Calculated properties

crystal, symmetry, method, theoretical band gap [eV]
CsNaLa2Th5Sb8, P-3m1, HSE06 hybrid DFT, 0.00